Simulation summary

- Fm-3m CaSe(100)/P-4m2 AlInP2(100) [zincblende (110)] stack, lattice match 2: r²SCAN+rVV10 with HSE06 band edges VBO (CaSe − AlInP2) -0.593 eV, CBO (CaSe − AlInP2) 0.0667 eV
- R-3m NaHF2(01-12) on P63mc ZnO(10-10): r²SCAN+rVV10 with HSE06 band edges VBO (NaHF2 − ZnO) -3.89 eV, CBO (NaHF2 − ZnO) 3.00 eV
- P4/nmm BiOCl(001)/Imma MgB7(010) stack: r²SCAN+rVV10 with HSE06 band edges VBO (BiOCl − MgB7) -2.49 eV, CBO (BiOCl − MgB7) -1.28 eV
- P4/nmm BiOI(001) on P42/nmc HgI2(001): r²SCAN+rVV10 with HSE06 band edges VBO (BiOI − HgI2) -0.569 eV, CBO (BiOI − HgI2) -0.327 eV
- Fm-3m KI(110)/C2/m As2Te3(001) stack: r²SCAN+rVV10 with HSE06 band edges VBO (KI − As2Te3) -1.76 eV, CBO (KI − As2Te3) 2.29 eV
- Fm-3m CaS(100)/Fm-3m NiO(100) stack: r²SCAN+rVV10 with HSE06 band edges VBO (CaS − NiO) -0.315 eV, CBO (CaS − NiO) -1.55 eV
- Fm-3m BaF2(110)/Cmcm BaPdS2(110) stack: r²SCAN+rVV10 with HSE06 band edges VBO (BaF2 − BaPdS2) -5.25 eV, CBO (BaF2 − BaPdS2) 2.39 eV
- Pmn2_1 Cu2CdSiSe4(010)/P6_3/mmc SrAgP(10-10) stack: r²SCAN+rVV10 with HSE06 band edges VBO (Cu2CdSiSe4 − SrAgP) -1.48 eV, CBO (Cu2CdSiSe4 − SrAgP) -0.853 eV
- P4_2/mnm MgF2(101)/P6_3/m LaBr3(10-10) stack: r²SCAN+rVV10 with HSE06 band edges VBO (MgF2 − LaBr3) -3.47 eV, CBO (MgF2 − LaBr3) 1.76 eV
- Fm-3m LiBr(100)/F-43m GaP(100) stack: r²SCAN+rVV10 with HSE06 band edges VBO (LiBr − GaP) -2.45 eV, CBO (LiBr − GaP) 1.47 eV
- Fm-3m CaTe(100)/Fd-3m Gd2Ti2O7(100) stack: r²SCAN+rVV10 with HSE06 band edges (remark: 4f levels left out) VBO (CaTe − Gd2Ti2O7) 2.96 eV, CBO (CaTe − Gd2Ti2O7) 0.495 eV
- Fm-3m KBr(100) on Pm-3m BaSnO3(100): r²SCAN+rVV10 with HSE06 band edges VBO (KBr − BaSnO3) -0.292 eV, CBO (KBr − BaSnO3) 2.64 eV
- Fm-3m NaF(100)/P4_2/nmc HfO2(001) stack: r²SCAN+rVV10 with HSE06 band edges VBO (NaF − HfO2) -1.48 eV, CBO (NaF − HfO2) 1.05 eV
- I4_1/a CaWO4(001)/C2/c Y2MoO6(010) stack: r²SCAN+rVV10 with HSE06 band edges VBO (CaWO4 − Y2MoO6) -0.695 eV, CBO (CaWO4 − Y2MoO6) 1.55 eV
- Fm-3m MgO(100)/Cmcm BaZnOS(010) stack: r²SCAN+rVV10 with HSE06 band edges VBO (MgO − BaZnOS) -0.291 eV, CBO (MgO − BaZnOS) 3.02 eV
- P6_3/mmc BN(0001)/R-3m Bi2Te3(0001) stack: r²SCAN+rVV10 with HSE06 band edges VBO (BN − Bi2Te3) -1.61 eV, CBO (BN − Bi2Te3) 3.64 eV
- P4/nmm BiOCl(001) on C2/m As2Te3(100): r²SCAN+rVV10 with HSE06 band edges VBO (BiOCl − As2Te3) -3.09 eV, CBO (BiOCl − As2Te3) -0.393 eV
- Pm-3m BaSnO3(100)/P4/nmm LaOBr(001) stack: r²SCAN+rVV10 with HSE06 band edges VBO (BaSnO3 − LaOBr) 1.87 eV, CBO (BaSnO3 − LaOBr) -0.574 eV
- Pna2_1 MgSiN2(010)/F-43m BN(100) stack, lattice match 2: r²SCAN+rVV10 with HSE06 band edges VBO (MgSiN2 − BN) -0.898 eV, CBO (MgSiN2 − BN) -1.10 eV
- P6_3mc BeO(10-10)/I4/mmm Rb2CaH4(001) stack: r²SCAN+rVV10 with HSE06 band edges VBO (BeO − Rb2CaH4) -1.15 eV, CBO (BeO − Rb2CaH4) 4.02 eV
- P6_3/mmc Na3As(0001)/P-3m1 MgBe2N2(0001) stack: r²SCAN+rVV10 with HSE06 band edges VBO (Na3As − MgBe2N2) 1.89 eV, CBO (Na3As − MgBe2N2) -2.82 eV
- Fm-3m MgSe(100)/R-3m RbTmS2(10-11) stack: r²SCAN+rVV10 with HSE06 band edges (remark: 4f levels left out) VBO (MgSe − RbTmS2) 0.869 eV, CBO (MgSe − RbTmS2) 0.224 eV
- Fm-3m BaS(100)/I23 Bi12GeO20(100) stack: r²SCAN+rVV10 with HSE06 band edges VBO (BaS − Bi12GeO20) 0.817 eV, CBO (BaS − Bi12GeO20) 0.511 eV
- P4_2/mnm GeO2(100)/P2/c ScTaO4(110) stack: r²SCAN+rVV10 with HSE06 band edges VBO (GeO2 − ScTaO4) 0.720 eV, CBO (GeO2 − ScTaO4) -1.32 eV